formula & space group & system & functional & remark & result \\
\hline
rutile TiO2–ZrO2 with (101) superlattice ordering & - & 1 and 1 cation planes in turn, stress-free, space group Pc, the ideal rutile cell's axes & r2SCAN+rVV10 & not checked against measurements; undoped rutile TiO2 comes out much too soft & avg. Ti polar shift ∥ a 0.131 Å; site-averaged Ti polar displacement δ_b 0.000 Å; mean Ti polar displacement ⟨u_c⟩ 0.073 Å \\
the reaction AlH3Cl* → AlH3* + Cl* on Ru(0001) & - & - & r2SCAN+rVV10//rev-vdW-DF2 & the same calculation in rev-vdW-DF2 missed its lab check; DFT didn't follow the whole path & activation energy (E_a) relative to the adsorbed reactant state 0.86 eV \\
Si & - & vanadium interstitial defect, charge +2, spin 3/2, about Td symmetry, nucleus: Si with 4 Si at 2.36 to 2.42 Å and 1 V at 2.76 Å, 2.76 Å from the atom with the most spin, mean of 6 alike & DD-PBE0 on HSE06 geometries & the isotropic part lacks core polarization & ²⁹Si Fermi contact term 0.01 MHz; A_dip(²⁹Si) (A∥ = A_iso + 2A_dip) -3.25 MHz \\
bare Co(0001) & - & MoO2Cl2 adsorbed on a full inhibitor layer of acetylacetone (enol) (bound by Hacac → C5H7O2* + ½ H2; 2.7 per nm²), less one molecule per cell,, 1.47 nm² cell & optB88-vdW//r2SCAN+rVV10 & not checked against measurements & energy change on adsorption of the intact molecule (negative if bound) -2.13 eV \\
NbN & P-6m2 & point defect V_Nb[0], removed Nb referred to the pure element & RPBE on rescaled r2SCAN geometries & not checked against measurements & defect formation enthalpy ΔH_f 3.07 eV \\
aqueous Ge(OH)3-Cl + OH⁻ reaction (Ge-Cl bond broken) & - & 3 further explicit waters, etchant at 1 mol/L, associative path & ωB97M-V/C-PCM//B3LYP-D4 & this method missed its lab check; the change with temperature is unreliable & base-10 logarithm of the per-bond Eyring rate in s⁻¹ at 80 °C and an etchant concentration of 1 mol L⁻¹ 7.9 \\
a-InGaZnO (In:Ga:Zn = 3:1:2) & - & In atom (bonded to 5 O and 1 H; to 5 O without the defect; 1.92 Å from the defect) at interstitial H (charge -1; as H on metal; nearest metals Zn at 1.7 Å, In at 1.9 Å, Ga at 2.4 Å, Zn at 3.2 Å and In at 3.3 Å) & r2SCAN meta-GGA & such values missed their lab check, which had only other elements; a learned potential made the glass; usually not the lowest form at this charge & QCC C_Q for In-115 122 MHz; quadrupolar asymmetry 0.73 \\
hydroxylated m-HfO2(-111) with terminal and bridging OH coverages of 2.3 and 2.3 nm⁻² & - & C atom (in C12H15HfO; bonded to H, 2 C and Hf; one of 8 alike) of the adsorbed product of the step O-Hf(MeCp)2(OMe)* + H2O → O-Hf(MeCp)2(OH)* + MeOH (earlier: Hf(MeCp)2Me(OMe) binds at O-H and loses Me as CH4), coverage 0.76 per nm² & HSE06 ΔSCF on r2SCAN+rVV10 geometries & not checked against measurements; the product may have lower forms & core-level C 1s binding-energy shift (relative to C bonded to H, 2 C and Hf in gaseous Hf(MeCp)2Me(OMe), 1.42, 1.42 and 2.50 Å from its heavy neighbours) -0.02 eV \\
RhAl & Pm-3m & anti-site disordering, long-range order parameter 0.75, where 1 is ordered and 0 random & DFT (PBEsol) & - & Fermi-level DOS per atom 0.42 states/(eV atom); excess energy per atom over the defect-free crystal 0.243 eV/atom \\
clean α-Al2O3(0001) & - & surface O atom (bonded to 4 Al; 0.1 Å below the adsorbate-free surface's top heavy atom) beside the adsorbed product of the step MoCl5 → MoCl4* + Cl*, coverage 0.73 per nm² & PBEsol ΔSCF on r2SCAN+rVV10 geometries & its lab check passed, but had no case like this; the product may have lower forms & O 1s BE (vs. E_vac of the adsorbate-free surface, one-point calibration to experiment) 536.59 eV; ΔE_B(O 1s) relative to the substrate line 1.13 eV \\
a-InGaZnO (In:Ga:Zn = 2:2:1) & - & O atom (bonded to 2 In and 2 Zn at 1.92 to 2.30 Å), defect-free, quenched sample 8 & HSE06 on r2SCAN geometries & such values missed their lab check; a learned potential made the glass & ¹⁷O NMR quadrupolar coupling parameter C_Q 2.75 MHz \\
wurtzite Zn0.67Mg0.33O with uncompensated vacancies on 2.08% of the O sites & - & stress-free, one quasi-random Zn32Mg16O47 cell, single domain & r2SCAN+rVV10 & - & electronic (clamped-ion) part of the piezoelectric coefficient e33 -0.49 C/m2; e33^int 1.89 C/m2; clamped-ion C33 292 GPa \\
grain-boundary Nb in bcc Mo, S3 (111)[1-10] symmetric tilt boundary & - & one solute atom per 0.69 nm² & RPBE & the same calculation in r2SCAN missed its lab check & segregation energy at the most stable site, relative to a substitutional site in bulk Mo (negative = favorable segregation) -0.05 eV \\
wurtzite GaN & P63mc & Re on Ga's site & DD-RSH-CAM & - & PL FWHM (300 K, hole capture, initial charge +1) 0.51 eV \\
oxidative attack of HO2⁻ on the Si–Si bond of the SiH2(OH)–SiF3 cluster model of Si in water & - & 3 further explicit waters, etchant at 1 mol/L, multistep oxidation & LC-ωPBE-D3(BJ)/SMD//B3LYP-D4 & this method missed its lab check & ΔG‡(25 °C, largest rise from reactants or any earlier minimum) 55.2 kJ/mol; base-10 logarithm of the per-bond Eyring rate in s⁻¹ at 25 °C and an etchant concentration of 1 mol L⁻¹ 3.1 \\
interstitially incorporated In in H-containing amorphous SiOCN (11% H) & - & mean over cells' lowest sites & PBEsol on r2SCAN geometries & not checked against measurements; the glass is a bond-switching model; charge or spin leaves the guest in some cells; inside a band & trap level E_t − E_v (+3/+2) -1.03 eV; trap level E_t − E_v (+2/+1) -0.74 eV \\
amorphous indium zinc oxide (1:1 In:Zn) with one O replaced by Cl & - & - & HSE06 (relaxed in HSE06) & a learned potential made the glass; not checked against measurements; the sites that gave a value needn't be typical & site-to-site spread (1σ) in the reaction energy of filling V_O from ½Cl2 (empty q = 0, filled q = +1, E_F at the CBM) 0.45 eV; site-to-site spread (1σ) in the reaction energy of filling V_O from ½Cl2 (empty q = +2, filled q = +1, E_F at the CBM) 0.54 eV \\
Rh & Fm-3m & open [11-2] step on the (111) surface, unreconstructed, one layer high, from the vicinal (132) surface with terraces 5.3 Å wide, for the Rh atom with 10 neighbours within 3.20 Å & DFT (PBEsol) & - & outward displacement from the bulk position normal to the vicinal surface 0.01 Å; average bond length change relative to bulk -0.4 %; mean energy of the filled d states (E_F set to zero) -2.76 eV \\
amorphous In-Ga oxide (In:Ga = 1:1) & - & Ga atom (bonded to 4 O; 3.44 Å from the defect) at interstitial H (charge -1; as a hydroxyl; nearest metals In at 2.6 Å, In at 2.7 Å, Ga at 2.8 Å, In at 2.8 Å and In at 3.0 Å) & HSE06 on r2SCAN geometries & such values missed their lab check; a learned potential made the glass; the structure isn't a minimum in HSE06; metals trap two of the electrons, and in HSE06 such forms are almost never as stable as charge +1; includes a lasting rearrangement of the glass & C_Q(⁷¹Ga) 20.8 MHz \\
gas-phase dissociative electron attachment e⁻ + Ni(CO)2(NCMe) → Ni(CO)(NCMe)⁻ + CO & - & NCMe: acetonitrile & PBE0-D3(BJ)//ωB97X-D3(BJ) & not checked against measurements; the double hybrid and the other functionals disagree & minimum energy thermochemically required for the reaction at 0 K 0.92 eV \\
a-InGaZnO (In:Ga:Zn = 1:1:2) & - & Zn atom (bonded to 4 O; 2.65 Å from the defect) at interstitial H (charge -1; as a hydroxyl; nearest metals Zn at 2.5 Å, Zn at 2.5 Å, Zn at 2.6 Å, Ga at 2.7 Å and In at 2.8 Å) & HSE06 on r2SCAN geometries & such values missed their lab check; a learned potential made the glass; metals trap two of the electrons, and in HSE06 such forms are almost never as stable as charge +1; includes a lasting rearrangement of the glass; the sign means little, as η is near 1 & C_Q(⁶⁷Zn) 8.6 MHz \\
gaseous MoMe(CO) & - & name: carbonyl(methyl)molybdenum & r2SCAN-D4//ωB97X-D3(BJ) & not checked against measurements; a ground state's spin is unsure & EA_ad 0.97 eV; vertical photodetachment energy of the anion 1.24 eV \\
h-BN & P6_3/mmc & point defect Cr_B & HSE06 hybrid DFT & this method missed its lab check & maximum stable charge state, q_max 1 e; lowest charge state that is stable -1 e \\
(10-14) surface of MgCl2 & - & reaction Mg* + DME(g) → Mg(DME)* (DME = 1,2-dimethoxyethane) at a top Mg atom (originally bonded to 5 Cl), 1.56 nm² cell & r2SCAN+rVV10 & not checked against measurements & reaction energy of the ligand's uptake -1.36 eV \\